DFT results

With PBE+D3(BJ), we obtain for Ga6Te2SSe3 [P321] a mean electron effective mass of 0.11 m_e. Calculations on a nanosheet of antimony orthophosphate (SbPO4) [P21/m] (layer count 2) with r2SCAN+D3(BJ) (remark: doubtful) yield a mean electron effective mass of 3.88 m_e. Calculations on a nanosheet of yttrium trichloride (YCl3) [C2/m] (layer count 2) with rVV10 (remark: doubtful) yield a mean electron effective mass of 1.36 m_e. With PBEsol, we obtain for Ac4BrCl3O4 [I4mm] a mean electron effective mass of 0.51 m_e. Calculations on S4SnZr [P2/m] with r2SCAN+D3(BJ) (remark: doubtful: the gap is so narrow that the bands may be inverted) yield a mean electron effective mass of 0.42 m_e. Calculations on BiSbI6 [R3] with r2SCAN+rVV10 yield a mean electron effective mass of 0.52 m_e. Calculations on Cd10SSeTe8 [Pm] with mBJ yield a mean electron effective mass of 0.17 m_e. With LDA, we obtain for a nanosheet of ordered SnS0.5Se0.5 [Amm2] (layer number N = 1) a mean electron effective mass of 0.10 m_e.